Calculated properties

| Compound | Space group | Theory | Result | experiment |
|---|---|---|---|---|
| EuNiCu | Imma, no. 74 | r2SCAN+U, with Eu²⁺ and U = 5 eV | band gap with the 4f electrons by r2SCAN+U 0.00 eV | - |
| Na2BaVTe4 | P-421c | r2SCAN | energy of formation -1.06 eV/atom | - |
| KTl3Cl4 | Im-3m | r2SCAN | electronic permittivity by r2SCAN 4.49 | - |
| AgAuS | Cmme, no. 67 | r2SCAN | volume 25.1 Å³/atom | - |
| Eu$_2$Bi$_2$S$_5$ | P$\bar{3}$m1, no. 164 | r2SCAN+U, with Eu²⁺ and U = 5 eV | band gap with the 4f electrons by r2SCAN+U 1.06 eV | - |
| zinc metavanadate | C2/m, no. 12 | PBE | density 3.61 g/cm³; energy above competing phases 20 meV/atom; cohesive energy 5.53 eV/atom | ZnV2O6 (C2): density = 4.38 g/cm³ (single crystal, X-ray density) |
| ZnBe3Se4 | I-42m | HSE06 | theoretical band gap 3.52 eV | - |
| CoRu$_2$Ga$_2$Al | P4/mmm, no. 123 | r2SCAN | energy of formation -0.41 eV/atom | - |